Simulation summary

formula  space group  functional  remark  elastic Debye temperature [K]  experiment
cubic BaMg3O4  Pm-3m, #221  PBEsol  -  531.2  -
cubic CuNiP  F-43m, #216  SOGGA  -  439.2  -
Zr2AlSi2  C2/c  PBEsol  -  506.9  -
trigonal Ca2MgH6  P-3m1, #164  PBEsol  -  711.9  -
tetragonal niobium digermanide  I4/mmm, #139  PBEsol  -  506.7  -
YLuV2O8  I-4  r2SCAN  -  492.6  -
TaNb2MoP4  Pmm2  PBEsol  -  540.0  -
LiSc2TaO6  P21/c  PBEsol  -  491.3  -
orthorhombic BeB2C2  Pnnm, #58  PBEsol  -  1138  -
WC-type vanadium(III) nitride  -  PBEsol  -  1066  VN (NaCl type, Fm-3m): Debye temperature = 527 K (298 K, diffraction, X-ray Debye-Waller factors)
orthorhombic Ru2PtCuAl4  C222, #21  PBEsol  -  405.7  -
Y2Ir2Ga  Immm  PBEsol  -  251.3  -
rhombohedral RbFeO3  R-3m, #166  PBEsol  -  388.7  -
rhombohedral Zr2MnZn3  R-3m, #166  PBEsol  -  403.3  -
CsSrInBr6  P312  optB88-vdW  doubtful: it relaxed to a cell whose proportions differ from the given one's by over 8%  95.42  -
orthorhombic NbTaW  Imma, #74  PBEsol  -  321.4  -
Lu2PtAg  P4/mmm  PBEsol  -  204.4  -
Ba2N2Te  C2/m  HSE06  -  206.2  -
orthorhombic NaLi2F3  Immm, #71  PBEsol  -  504.3  -
Co2AlSi  Fm-3m  PBEsol  -  617.1  -
monoclinic nickel diarsenide  C2/c, #15  PBEsol  -  350.7  -
orthorhombic SnSi5  Imm2, #44  GFN1-xTB (tight binding)  -  418.9  -
orthorhombic AlIn3AsSb3  Pmm2, #25  PBEsol  -  218.5  -
InGa2Al2N5  I-4m2  PBEsol  -  609.0  -
Sc2AlN3  Immm  r2SCAN  -  936.5  -
hexagonal RbBaAs  P63/mmc, #194  PBEsol  -  196.7  -
monoclinic In2AlP2Sb  Cm, #8  PET-OMat-S (machine-learned potential)  -  278.8  -
orthorhombic gallium mononitride  Cmc21, #36  r2SCAN  -  632.8  GaN (wurtzite, P63mc): Debye temperature = 600 K
orthorhombic distrontium silicate  Fddd, #70  PBEsol  -  365.8  -
cubic Ra2YPO6  Fm-3m, #225  BEEF-vdW  -  445.8  -
tetragonal Al2S2Te  I41md, #109  HSE06  -  289.2  -
orthorhombic Nb4Mo3Ru  Pmmm, #47  HSE06  -  411.9  -